Calculated properties

When Sr<sub>2</sub>Ru<sub>2</sub>NiIrAs<sub>4</sub> [C222] (biaxial ε<sub>∥</sub> = -3.6%, (010) plane) is calculated with DFT-r2SCAN (remark: without LO-TO splitting), the highest zone-center phonon frequency is 302 cm-1.